## WTiNbVO8 (Pm)
PET-OMat-S (machine-learned potential) results
remark: doubtful: the cell and its end members may not have kept one structure
energy of mixing from WTiV2O8 and WTiNb2O8 in the Pm structure: -29.89 meV/atom